DFT results

At the r²SCAN+rVV10 level, the reaction MoOF4 → MoOF3* + F* on amorphous Ta2O5 surface with an OH density of 4.7 nm⁻² (1.27 nm² cell) (remark: this method missed its lab check on barriers; includes a surface proton's move; one patch of a glass that a learned potential made; the slab has a lower form) shows an activation barrier (from the adsorbed state) of 0.48 eV. At the RPBE//r²SCAN+rVV10 level, the reaction GeCl2(g) + H* → GeHCl2* (insertion in a surface bond) at a surface Ge atom on H-covered Ge(110) (1.36 nm² cell) (remark: not checked against measurements) shows an activation barrier (from the adsorbed state) of 1.34 eV, a transition-state energy (relative to the separated reactants) of 1.34 eV and a reverse barrier of 1.52 eV. At the RPBE//r²SCAN+rVV10 level, the reaction O-H* + AlMe2Cl → O-AlMeCl* + CH4 (first ligand exchange) on hydroxylated monoclinic HfO2(-111), with 2.3 terminal OH and 2.3 bridging OH per nm² (1.31 nm² cell) (remark: r2SCAN+rVV10 missed its lab check on barriers) shows an activation barrier (from the adsorbed state) of 0.64 eV, a transition-state energy (relative to the separated reactants) of -0.13 eV and a reverse barrier (from the adsorbed products) of 2.04 eV. According to ωB97M-V//r²SCAN+rVV10, the reaction RuEt(CO)2* + H2 → RuH(CO)2* + C2H6 on methylated amorphous SiO2 (a model of SiOCH), with 2.8 Si-CH3 and 1.4 OH per nm², carrying the product of O-H* + RuCpEt(CO)2 → O-RuEt(CO)2* + CpH (1.45 nm² cell) (remark: not checked against measurements; one patch of a glass that a learned potential made; the adsorbed molecule has a nearly broken bond; the slab may have a lower form) has an activation barrier (from the adsorbed state) of 0.11 eV. According to optB88-vdW//r²SCAN+rVV10, the reaction Ru(PhEt)(Et-chd) → Ru(PhEt)* + Et-chd* (Ru(PhEt)(Et-chd) = (1-ethyl-1,4-cyclohexadiene)(ethylbenzene)ruthenium) at a full inhibitor layer of ethanol (bound by EtOH → C2H5O* + ½ H2; 6.7 per nm²) on bare TiN(100) (1.78 nm² cell) (remark: not checked against measurements; a surface atom is drawn up, over an unknown barrier; from a constrained structure, not a true saddle; its electronic state is in doubt) has an activation barrier (from the adsorbed state) of 6.80 eV. At the rev-vdW-DF2//r²SCAN+rVV10 level, the reaction GeH4(g) → GeH3* + H* (dissociative adsorption) at the two atoms of one dimer (bare Si and bare Si) on clean silicon (001) 2×1 surface with one gallium atom in the nearest like top-layer site not bonded to the site (2.36 nm² cell) (remark: r2SCAN+rVV10 missed its lab check on barriers) shows an activation barrier (from the adsorbed state) of 0.43 eV, a transition-state energy (relative to the separated reactants) of 0.03 eV, a reverse barrier of 2.21 eV and an overall barrier (largest rise from any state to a later one) of 0.43 eV. At the r²SCAN+rVV10 level, the reaction MoOCl4 → MoOCl3* + Cl* on amorphous TiO2 with 4.1 OH per nm² (1.46 nm² cell) (remark: this method missed its lab check on barriers; a lower path may exist; one patch of a glass that a learned potential made) shows an activation barrier (from the adsorbed state) of 0.54 eV and a transition-state energy (relative to the separated reactants) of -0.70 eV. At the rev-vdW-DF2//r²SCAN+rVV10 level, the reaction O-H* + HfCl4 → O-HfCl3* + HCl on (2×1)-reconstructed Si(100) with each dimer capped by one OH and one H (OH groups all on the same side of the row) (1.18 nm² cell) (remark: r2SCAN+rVV10 missed its lab check on barriers) shows an activation barrier (from the adsorbed state) of 0.60 eV and a transition-state energy (relative to the separated reactants) of -0.44 eV. At the r²SCAN+rVV10 level, the reaction Mo(NtBu)2(NMe2)2 → Mo(NtBu)2(NMe2)* + NMe2* (Mo(NtBu)2(NMe2)2 = bis(tert-butylimido)bis(dimethylamido)molybdenum) on bare (0001) face of ruthenium (1.57 nm² cell) (remark: this method missed its lab check on barriers; a higher saddle may lie on the way; the saddle covers only part of the step; the saddle may be that of another motion) shows an activation barrier (from the adsorbed state) of 0.02 eV, a transition-state energy (relative to the separated reactants) of -4.18 eV and a largest barrier from a minimum on the path itself of 0.13 eV. At the rev-vdW-DF2//r²SCAN+rVV10 level, the etch step (*N)2(*NH)Si(OH) + HF(g) → (*N)2SiF(OH)···*NH2 (HF adding across the Si-N back bond (to *NH), with a neighbouring group of the surface as the proton's relay) on β-Si3N4(0001) (OH: 6.0 nm⁻², NH: 6.0 nm⁻²) (1.50 nm² cell) (remark: r2SCAN+rVV10 missed its lab check on barriers; the surface is metastable, as it has a lower form) shows an activation barrier (from the adsorbed state) of 1.04 eV, a transition-state energy (relative to the separated reactants) of 0.53 eV and a reverse barrier of 0.14 eV. At the ωB97M-V//r²SCAN+rVV10 level, the reaction Hf(NEtMe)4 → Hf(NEtMe)3* + NEtMe* (dissociative adsorption) on monoclinic-phase ZrO2(-111) with no adsorbates (1.33 nm² cell) (remark: r2SCAN+rVV10 missed its lab check on barriers; a lower path may exist; a more strongly bound state lies off this path; crowded by its periodic images) shows an activation barrier (from the adsorbed state) of 0.99 eV and an overall barrier (largest rise from any state to a later one) of 0.99 eV. According to rev-vdW-DF2//r²SCAN+rVV10, the reaction PH3(g) → PH2* + H* (dissociative adsorption; PH2 goes to the Si atom and H to the As atom) at the two atoms of one dimer (bare Si and bare As) on 2×1 reconstruction of the clean Si(001) surface (2.36 nm² cell) (remark: r2SCAN+rVV10 missed its lab check on barriers; a higher saddle may lie on the way; the adsorbed state is at another site) has an activation barrier (from the adsorbed state) of 1.19 eV. At the r²SCAN+rVV10 level, the reaction SiMe3(OMe) → SiMe3* + OMe* (SiMe3(OMe) = methoxytrimethylsilane) on bare Mo(110) (1.12 nm² cell) (remark: this method missed its lab check on barriers) shows an activation barrier (from the adsorbed state) of 0.39 eV and a transition-state energy (relative to the separated reactants) of -0.66 eV. According to ωB97M-V//r²SCAN+rVV10, the reaction BCl3 → BCl2* + Cl* on amorphous Al2O3 surface with an OH density of 7.2 nm⁻² (1.11 nm² cell) (remark: r2SCAN+rVV10 missed its lab check on barriers; includes a surface proton's move; one patch of a glass that a learned potential made; other bonds change too; the slab has a lower form) has an activation barrier (from the adsorbed state) of 0.50 eV. According to RPBE//r²SCAN+rVV10, the reaction Hf(MeCp)2Me(OMe) → Hf(MeCp)2(OMe)* + Me* (Hf(MeCp)2Me(OMe) = methoxo(methyl)bis(methylcyclopentadienyl)hafnium) on bare Cu(111) (1.48 nm² cell) (remark: r2SCAN+rVV10 missed its lab check on barriers; from a constrained structure, not a true saddle) has an activation barrier (from the adsorbed state) of 0.65 eV and a transition-state energy (relative to the separated reactants) of 1.24 eV. At the PBE0-D3(BJ) on r²SCAN+rVV10 geometries level, the reaction Si-N + NH3 → Si-NH2 + H-N of one molecule with one Si-N bond in amorphous Si4O5N2 (at one 1.81 Å bond picked for a low transition state, with the attacked Si bonded to 2 O and 2 N, and the leaving N to 3 Si at angles of 86° and 150° to the bond) (remark: barely checked against measurements; a learned potential made the glass; other bonds change too; probably about 0.2 eV too low, to judge by coupled cluster on molecules; includes the molecule's move from another atom, where it may react more easily) shows an activation barrier (from the molecule's lowest state beside the bond) of 1.06 eV. According to RPBE//r²SCAN+rVV10, the reaction O-H* + Si2Cl6 → O-Si(SiCl3)Cl2* + HCl (first ligand exchange; SiCl3 = trichlorosilyl) on hydroxyl-terminated β-Ga2O3(010), 5.8 terminal OH and 5.8 bridging OH per nm² (1.37 nm² cell) (remark: r2SCAN+rVV10 missed its lab check on barriers; a lower path may exist) has an activation barrier (from the adsorbed state) of 0.12 eV, a transition-state energy (relative to the separated reactants) of 1.11 eV, a reverse barrier (from the adsorbed products) of 0.40 eV and an overall barrier (largest rise from any state to a later one, desorption included) of 1.11 eV. At the ωB97M-V//r²SCAN+rVV10 with a CCSD(T) cluster correction level, the reaction Si2H6(g) + H* → Si2H5* + H2(g) (exchange with a surface group; the molecule's Si atom gives one of its own H atoms to the leaving group, and takes the surface's) at a surface Ge atom next to Ge on H-covered Si(001)-2×1 (2.36 nm² cell) (remark: not checked against measurements) shows an activation barrier (from the adsorbed state) of 2.42 eV, a transition-state energy (relative to the separated reactants) of 1.92 eV, a reverse barrier (from the adsorbed products) of 2.49 eV and an overall barrier (largest rise from any state to a later one, desorption included) of 2.42 eV. At the rev-vdW-DF2//r²SCAN+rVV10 level, the reaction SiH(NMe2)3 → SiH(NMe2)2* + NMe2* (SiH(NMe2)3 = tris(dimethylamino)silane) on bare (110) face of tungsten (1.13 nm² cell) (remark: r2SCAN+rVV10 missed its lab check on barriers) shows an activation barrier (from the adsorbed state) of 0.17 eV and a transition-state energy (relative to the separated reactants) of -1.73 eV. According to HSE06-D3(BJ)//r²SCAN+rVV10, the reaction AlCl3(g) → AlCl2* + Cl* (dissociative adsorption; AlCl2 goes to the Ga atom and Cl to the N atom) at two bonded surface atoms (bare Ga and bare N) on clean GaN(10-10) surface (1.32 nm² cell) (remark: r2SCAN+rVV10 missed its lab check on barriers) has an activation barrier (from the adsorbed state) of 4.28 eV, a transition-state energy (relative to the separated reactants) of 0.58 eV and a reverse barrier of 0.15 eV. According to rev-vdW-DF2 on r²SCAN+rVV10 geometries, the reaction Hf-O + NH3 → Hf-NH2 + H-O of one molecule with one Hf-O bond in amorphous phase of HfSiO4 (at one 1.93 Å bond picked for a low transition state, with the attacked Hf bonded to 6 O, and the leaving O to 2 Hf at an angle of 144° to the bond) (remark: barely checked against measurements; a learned potential made the glass; other bonds change too; probably about 0.2 eV too low, to judge by coupled cluster on molecules; the search is unsure in glasses with a metal; includes the molecule's move from another atom, where it may react more easily; the attacked bond doesn't fully break) has an activation barrier (from the molecule's lowest state beside the bond) of 0.46 eV. According to RPBE//r²SCAN+rVV10, the reaction CoCp2 → Co(C5H5)* + C5H5* (CoCp2 = bis(cyclopentadienyl)cobalt) on bare (0001) face of cobalt (0.84 nm² cell) (remark: r2SCAN+rVV10 missed its lab check on barriers; crowded by its periodic images; from a constrained structure, not a true saddle; the adsorbed molecule has a nearly broken bond) has an activation barrier (from the adsorbed state) of 0.30 eV. At the rev-vdW-DF2//r²SCAN+rVV10 level, the ligand transfer F* + Si(CH3)4 → CH3* + SiF(CH3)3, which hands CH3 to a top Zn atom (originally bonded to 5 F) on ZnF2(110) (1.65 nm² cell) (remark: r2SCAN+rVV10 missed its lab check on barriers) shows an activation barrier (from the adsorbed state) of 1.60 eV, a transition-state energy (relative to the separated reactants) of 0.86 eV, a reverse barrier (from the adsorbed products) of 1.29 eV and an overall barrier (largest rise from any state to a later one, desorption included) of 1.60 eV. At the RPBE//r²SCAN+rVV10 level, the ligand transfer F* + AlCl(CH3)2 → Cl* + AlF(CH3)2, which hands Cl to a top Al atom (originally bonded to 4 F and 2 O) on amorphous AlOF (1.39 nm² cell) (remark: r2SCAN+rVV10 missed its lab check on barriers; a higher saddle may lie on the way; a lower path may exist; one site of one small amorphous model; the barrier may be largely the molecule's release from another site; the starting site has a lower form) shows an activation barrier (from the adsorbed state) of 1.99 eV, a transition-state energy (relative to the separated reactants) of 1.58 eV, a reverse barrier (from the adsorbed products) of 1.88 eV and an overall barrier (largest rise from any state to a later one, desorption included) of 1.99 eV.